Within LDA, Ba₂SO₅ (C2, #5) (remark: doubtful: the cell and its end members may not have kept one structure) is found to have an energy of mixing from BaO3 and BaS3 in the Aea2 structure of -276.2 meV/atom.